Simulation summary

BaMg3 (Cmcm, orthorhombic) by r²SCAN (remark: metallic, and in good metals electrons carry most of the heat) -> bulk over shear modulus 2.22, longitudinal sound speed 3.70 km/s, transverse sound speed 1.96 km/s, mean sound speed 2.19 km/s, Debye temperature 205 K, minimum lattice thermal conductivity 0.42 W/(m K)
AsAuFr2 (Cmcm, orthorhombic) by r²SCAN+rVV10 shifted to the HSE06 gap -> refractive index at long wavelengths 2.74, electronic permittivity 7.50, refractive index at 589 nm 3.24, birefringence at long wavelengths 0.405, birefringence at 589 nm 0.835, onset of direct absorption at 1 per μm 1.58 eV
HfRhTi (P4/mmm, tetragonal) by r²SCAN -> resistivity times mean free path along worst axis 19.6 ×10⁻¹⁶ Ω m²
Li4MgPt2Zn (P-4m2, tetragonal) by r²SCAN -> quadrupole coupling size (Zn) 0.390 MHz, highest NQR line (Zn) 0.117 MHz
Zr (R-3m, rhombohedral) by r²SCAN -> reflectance (450 nm) 59 %, reflectance (550 nm) 59 %, reflectance (633 nm) 60 %, reflectance (650 nm) 60 %
Li2PuSbSe4 (P2/m, monoclinic) by r²SCAN -> electron mass (at 3° from [101]) 6.1 m_e, electron mass (along b) 13 m_e, electron mass (at 5° from [10−1]) 36 m_e
As3Sn (R-3m, rhombohedral) by r²SCAN -> nearest neighbours (As–As) 2.46 Å, nearest neighbours (Sn–As) 2.78 Å
Ba2InOsO6 (Fm-3m) by r²SCAN -> distance to the next valence band of its spin 0.33 eV